DFT results

In the lab, ZnSiO3 (phase not stated) shows a formation enthalpy of -1260 kJ/mol (298 K). We ran DFT (PBEsol) on ilmenite-type zinc metasilicate (R-3, #148) and found that its formation energy per atom is -2.28 eV/atom. We ran PBE+D3(BJ) on a sheet of WMoS4 (C2/m) (1 layer) and found that its formation energy per atom is -0.88 eV/atom. We ran PET-MAD-S 1.6 (machine-learned potential) on Al3Ag (Pm-3m, #221) and found that its formation energy per atom is 0.01 eV/atom. When NaLiN2O6 (R-3, #148) is calculated with MACE-MPA-0+D3(BJ) (machine-learned potential), the formation energy per atom is -1.19 eV/atom. When MoNi (P4/mmm, #123) is calculated with vdW-DF-cx (remark: doubtful: it includes the strain energy of another functional's geometry), the formation energy per atom is -0.01 eV/atom. When Y4InN5 (Immm, #71) is calculated with DFT (PBE) (remark: doubtful: it includes the strain energy of another functional's geometry), the formation energy per atom is -1.31 eV/atom. When Co3Cu (Pm-3m, #221) is calculated with DFT (PBEsol) (remark: doubtful: it includes the strain energy of another functional's geometry), the formation energy per atom is 0.14 eV/atom. We ran DFT (PBE) on GeScBiSe2Te2 (Pmm2, #25) and found that its formation energy per atom is -0.55 eV/atom.